Simulation summary

r2SCAN run on Y3PdCd2 (P4/mmm) finished: calculated E_g = 0.00 eV
SOGGA11 run on Co-Pt compound Co3Pt5 (Cmmm, orthorhombic), FM ordering finished: atomic volume = 14.0 Å³ per atom
HSE06 run on MnNb2O6 (manganese(II) niobate) (P4_2/mnm, tetragonal), lattice fixed to that of CuNb2O6 finished: mean distance to the closest neighbouring atom = 1.975 Å, mean distance between the manganese site and the 6 closest atoms = 2.129 Å
TASK run on CdMnTe2 (cadmium manganese telluride) (Cm, monoclinic) finished: maximum site-projected spin moment = 4.464 μB